Simulation summary

At the r2SCAN level, YNi<sub>3</sub>Si<sub>2</sub> [P6/mmm, hexagonal] shows a magnetisation of 0.11 T and a spin polarisation at Fermi level of -3 %.

According to r2SCAN, HfMnRuPt [F-43m, cubic] has a magnetisation of 0.90 T and a spin polarisation at Fermi level of 5 %.

According to r²SCAN+U, SrMg<sub>30</sub>TiO<sub>32</sub> [P4/mmm, tetragonal] has a magnetisation of 0.038 T.

According to r²SCAN+rVV10, K<sub>7</sub>Fe<sub>4</sub>Te<sub>8</sub> [Cc, monoclinic] has a magnetisation of 0.13 T.

According to r2SCAN, Pd<sub>3</sub>Pt<sub>3</sub>Au<sub>2</sub> [C2/m, monoclinic] has a magnetisation of 0.056 T and a spin polarisation at Fermi level of -10 %.

According to r²SCAN+U, Ca<sub>5</sub>Y<sub>3</sub>Mn<sub>3</sub>Ti<sub>5</sub>O<sub>24</sub> [P1, triclinic] has a magnetisation of 0.31 T.

According to r2SCAN, MnCo<sub>2</sub>Pt<sub>9</sub> [P4/mmm, tetragonal] has a magnetisation of 0.72 T and a spin polarisation at Fermi level of 6 %.

At the r2SCAN level, TiMnCo<sub>2</sub>Ir<sub>2</sub>Al<sub>2</sub> [P-4m2, tetragonal] shows a magnetisation of 0.56 T and a spin polarisation at Fermi level of 75 %.

According to r2SCAN, Ni<sub>9</sub>ZnSb<sub>2</sub> [P4/mmm, tetragonal] has a magnetisation of 0.076 T and a spin polarisation at Fermi level of -42 %.

At the r2SCAN level, FeNi15Ge4 [P4/mmm] shows a magnetisation of 0.35 T and a spin polarisation at Fermi level of -54 %.

According to r²SCAN+rVV10, Ca5Sb2 [C2/c] has a magnetisation of 0.098 T and a spin polarisation at Fermi level of 84 %.

At the r2SCAN level, FrPu2F8 [C2/m] shows a magnetisation of 0.57 T and a spin polarisation at Fermi level of 100 %.

According to r2SCAN, MnPd<sub>5</sub>Zn<sub>6</sub> [Immm, orthorhombic] has a magnetisation of 0.26 T and a spin polarisation at Fermi level of -13 %.

According to r2SCAN, Y<sub>4</sub>Co<sub>2</sub>Cu [Cm, monoclinic] has a magnetisation of 0.048 T and a spin polarisation at Fermi level of -1 %.

According to r2SCAN, EuV<sub>2</sub>O<sub>6</sub> [C2/m, monoclinic] has a magnetisation of 0.62 T and a spin polarisation at Fermi level of 100 %.

According to r²SCAN+U, Mg<sub>2</sub>InWO<sub>6</sub> [P1, triclinic] has a magnetisation of 0.10 T.

According to r²SCAN+U, RbNa<sub>2</sub>CeBr<sub>6</sub> [R3, rhombohedral] has a magnetisation of 0.033 T.

According to r²SCAN+rVV10, Cs<sub>3</sub>LiPu<sub>2</sub>Cl<sub>9</sub> [P-3m1, trigonal] has a magnetisation of 0.28 T and a spin polarisation at Fermi level of 100 %.

At the r2SCAN level, ScFe<sub>5</sub>Al<sub>7</sub> [Imm2, orthorhombic] shows a magnetisation of 0.65 T and a spin polarisation at Fermi level of -17 %.

At the r2SCAN level, Ba2EuSbO6 [Fm-3m] shows a magnetisation of 0.45 T.

According to r²SCAN+U, Na<sub>2</sub>Tl<sub>2</sub>CoF<sub>6</sub> [C2/m, monoclinic] has a magnetisation of 0.20 T.

According to r2SCAN, CrMn<sub>2</sub>Pt [P4/mmm, tetragonal] has a magnetisation of 0.81 T and a spin polarisation at Fermi level of -41 %.

According to r²SCAN+rVV10, CsNpGeI<sub>6</sub> [C2, monoclinic] has a magnetisation of 0.11 T.

According to r2SCAN, CaCoSi2 [R-3m] has a magnetisation of 0.14 T and a spin polarisation at Fermi level of -41 %.